{"compound": "MoTa3Zn8", "space_group": "#156", "system": "gallium substitutional on zinc (site 1 of 4), 1 in 24", "method": "BEEF-vdW", "DOS near EF (about ±0.4 eV) [states/eV per atom]": 0.377}
{"compound": "FS2SnSr", "space_group": "#129", "method": "PET-MAD-S 1.6 (machine-learned potential)", "Hill-averaged shear modulus GH [GPa]": 25.43, "Hill-averaged Young's modulus [GPa]": 66.55, "C11 [GPa]": 111.8, "C12 [GPa]": 38.73, "C13 [GPa]": 45.05, "C33 [GPa]": 60.97}